DFT results

Formula  System  Functional  Remark  Result
unmodified cobalt (0001)  ordered monolayer of the carboxylic acid C9H18O2 (R-COOH → RCOO* + ½ H2, R = octyl), 5.44 molecules/nm², 2 per cell  BEEF-vdW on rev-vdW-DF2 geometries  this kind of calculation missed its lab check; such changes were mostly too negative  change in work function on coating -1.40 eV
unmodified tungsten (110)  ordered monolayer of the carboxylic acid C19H38O2 (R-COOH → RCOO* + ½ H2, R = octadecyl), 3.54 molecules/nm², 1 per cell  r2SCAN+rVV10 on rev-vdW-DF2 geometries  this kind of calculation missed its lab check; such changes were mostly too negative; a carboxylate has bent over, and binds through its carbon too  change in work function on coating -1.23 eV
unmodified copper (100)  ordered monolayer of the thiol C18H38S (R-SH → RS* + ½ H2, R = octadecyl), 3.94 molecules/nm², 1 per cell  r2SCAN+rVV10 on rev-vdW-DF2 geometries  this kind of calculation missed its lab check; without the metal adatoms that real thiolates bind; such changes were mostly too negative  change in work function on coating -1.55 eV
SiO2(0001) (α-quartz, 9.7 geminal SiOH/nm²)  ordered monolayer of the aminosilane C6H17NSi (O-H* + R-SiMe2(NMe2) → O-SiMe2R* + HNMe2, R = ethyl), 1.95 molecules/nm², 2 per cell  optB88-vdW on rev-vdW-DF2 geometries  this kind of calculation missed its lab check; such changes were mostly too negative  change in work function on coating (the step in the vacuum level, with no band bending) -0.97 eV
unmodified molybdenum (110)  ordered monolayer of the phosphonic acid C12H27O3P (R-PO(OH)2 → RPO3* + H2, R = dodecyl), 4.09 molecules/nm², 2 per cell  BEEF-vdW on rev-vdW-DF2 geometries  this kind of calculation missed its lab check; such changes were mostly too negative  change in work function on coating -1.37 eV
bare Cu2O(111)  ordered monolayer of the phosphonic acid C7H9O3P (R-PO(OH)2 → RPO3H* + H*, R = benzyl, H* on a surface anion), 4.84 molecules per nm², 3 per cell  optB88-vdW on rev-vdW-DF2 geometries  this kind of calculation missed its lab check; such changes were mostly too negative; a non-stoichiometric surface may be more stable; not every molecule is bonded to the surface; protons moved, so the layer isn't quite the equation's product; includes a rearrangement of the surface  change in work function on coating (the step in the vacuum level, with no band bending) -0.95 eV
adsorbate-free monoclinic HfO2(-111) surface  ordered monolayer of the thiol C12H26S (R-SH → RS* + H*, R = dodecyl, H* on a surface anion), 2.29 molecules/nm², 1 per cell  BEEF-vdW on rev-vdW-DF2 geometries  this kind of calculation missed its lab check; such changes were mostly too negative  change in work function on coating (the step in the vacuum level, with no band bending) -0.77 eV
bare α-Al2O3(0001)  ordered monolayer of the carboxylic acid C12H22O2 (R-COOH → RCOO* + H*, R = undec-10-enyl, H* on a surface anion), 3.41 molecules per nm², 2 per cell  rev-vdW-DF2  this kind of calculation missed its lab check; such changes were mostly too negative  change in work function on coating (the step in the vacuum level, with no band bending) -0.57 eV
bare Ru(0001)  ordered monolayer of the thiol C11H24OS (R-SH → RS* + ½ H2, R = 11-hydroxyundecyl), 5.29 molecules per nm², 1 per cell  BEEF-vdW on rev-vdW-DF2 geometries  this kind of calculation missed its lab check; such changes were mostly too negative  change in work function on coating -1.41 eV
bare (101) surface of anatase TiO2  ordered monolayer of the alcohol C4H10O (R-OH → RO* + H*, R = butyl, H* on a surface anion), 3.45 molecules/nm², 2 per cell  BEEF-vdW on rev-vdW-DF2 geometries  this kind of calculation missed its lab check; such changes were mostly too negative; protons moved, so the layer isn't quite the equation's product  change in work function on coating (the step in the vacuum level, with no band bending) -1.72 eV
clean (100) facet of TiN  ordered monolayer of the carboxylic acid C3H6O2 (R-COOH → RCOO* + ½ H2, R = ethyl), 3.2 molecules/nm², 2 per cell  optB88-vdW on rev-vdW-DF2 geometries  this kind of calculation missed its lab check; such changes were mostly too negative; noisy by about 0.05 eV  change in work function on coating 0.08 eV
unmodified iridium (111)  ordered monolayer of the thiol C18H38S (R-SH → RS* + ½ H2, R = octadecyl), 3.93 molecules/nm², 1 per cell  BEEF-vdW on rev-vdW-DF2 geometries  this kind of calculation missed its lab check; such changes were mostly too negative  change in work function on coating -1.84 eV